Simulation summary

Formula & Symmetry & Method & Remark & Energy of formation [eV/atom] \\
\hline
tetragonal GaBSi₄P₂ & I4̄ & PBEsol & - & -0.1 \\
monoclinic Cu₃Ag₄AuAl & Cm & r2SCAN & - & 0.0 \\
monoclinic V₃SnGe₅ & C2 & BLYP & doubtful: it includes the strain energy of another functional's geometry & 0.2 \\
Fe5Ge & P-3m1 & PBEsol & - & -0.1 \\